DFT results

1. MoN [Pm-3m], (211) surface: r²SCAN surface energy 1.93 J/m²
2. (110) cubic titanium(IV) oxide surface [#225]: r²SCAN surface energy 0.43 J/m²; vs measured: TiO2 (rutile, P42/mnm): mean surface energy = 2.2 J/m² (calorimetry)
3. (001) ScAsS surface [#62]: r²SCAN surface energy 0.48 J/m²
4. (301) TiNb<sub>2</sub> surface [#11]: r²SCAN+rVV10 surface energy 2.66 J/m²
5. (20-1) ZnI<sub>2</sub>Cl surface [#5]: r²SCAN surface energy 0.16 J/m²
6. (101) In<sub>8</sub>Hf<sub>2</sub>O<sub>15</sub> surface [#15]: r²SCAN surface energy 0.59 J/m²
7. (010) Ga<sub>2</sub>TaNb<sub>3</sub>O<sub>12</sub> surface [#65]: r²SCAN surface energy 0.87 J/m²
8. (101) Se<sub>5</sub>S surface [#15]: r²SCAN+rVV10 surface energy 0.20 J/m²
9. (100) ZnSiS<sub>3</sub> surface [#136]: r²SCAN surface energy 0.31 J/m²
10. (100) Nb<sub>5</sub>SiSb<sub>2</sub> surface [#62]: r²SCAN+rVV10 surface energy 1.66 J/m²
11. (201) Li<sub>6</sub>BeO<sub>4</sub> surface [#59]: r²SCAN surface energy 0.71 J/m²
12. Fe3Ge4Sb3 [Im-3m], (211) surface: r²SCAN (remark: may be polar) surface energy 0.70 J/m²
13. (130) Hf<sub>3</sub>Ge surface [#86]: r²SCAN surface energy 1.99 J/m²
14. (102) HoNiC<sub>2</sub> surface [#38], spin-unpolarized: r²SCAN surface energy 1.73 J/m²
15. BeIn4Se7 [C2], (201) surface: r²SCAN surface energy 0.41 J/m²
16. (100) CaPt<sub>4</sub>Sn<sub>12</sub> surface [#204]: r²SCAN surface energy 0.74 J/m²
17. (100) Li<sub>5</sub>AgIn<sub>4</sub>Al<sub>2</sub>Te<sub>12</sub> surface [#82]: r²SCAN surface energy 0.57 J/m²
18. (211) chalcopyrite zinc germanium diarsenide surface: r²SCAN surface energy 0.77 J/m²
19. (01-15) TaMoNiBe<sub>3</sub> surface [#160], spin-unpolarized: r²SCAN surface energy 2.83 J/m²
20. (10-11) Sc<sub>2</sub>AsTe surface [#194]: PBEsol surface energy 1.02 J/m²
21. Sr3GeN2 [P4/mbm], (100) surface: r²SCAN surface energy 0.70 J/m²
22. (12-1) KBaBiUO<sub>7</sub> surface [#11]: r²SCAN surface energy 0.51 J/m²
23. tetragonal praseodymium ruthenium boride (PrRu₄B₄) [No. 86], (130) surface: r²SCAN surface energy 2.24 J/m²
24. (111) Nb<sub>2</sub>CuZn<sub>3</sub>Ga<sub>2</sub> surface [#69]: r²SCAN surface energy 1.95 J/m²